Task: estimate the G0W0@PBE result for tetraindium tritelluride (Pnnm) (lattice parameters and atomic positions from r2SCAN+rVV10).
Answer: calculated bandgap 0.42 eV
Experimentally, it has a band gap of 0.48 eV (In4Se3 type, orthorhombic, direct).

Q: What does vdW-DF-cx give for KAg2SbS3 (P-1)?
A: The calculated bandgap is 1.53 eV.

Task: estimate the r2SCANh result for wurtzite zinc monosulfide (P6₃mc) (at the r2SCAN geometry).
Answer: calculated bandgap 3.45 eV
Experiment gives ZnS (P63mc) a band gap of 3.91 eV (2H, 2 K, gap at Gamma).

Q: What does G0W0@r2SCAN give for weissbergite (thallium antimony disulfide) (P-1) (lattice parameters and atomic positions from r2SCAN+rVV10)?
A: The calculated bandgap is 2.15 eV.
In experiments on it, the band gap is 1.67 eV (direct).

Task: estimate the r2SCAN0 result for orthorhombic diantimony triselenide (Pnma) (lattice parameters and atomic positions from r2SCAN+rVV10).
Answer: calculated bandgap 2.10 eV
In the lab, Sb2Se3 (Pnma) shows a band gap of 1.2 eV (orthorhombic, 0 K, approximate).

Task: estimate the optB88-vdW result for LiZnP (F-43m).
Answer: calculated bandgap 1.41 eV
Measurements on it find a band gap of 2.04 eV (direct).

Q: What does r2SCAN0 give for indium monoiodide (Cmcm)?
A: The calculated bandgap is 2.60 eV.

Task: estimate the r2SCAN result for La2ZrS5 (Pnma).
Answer: calculated bandgap 1.42 eV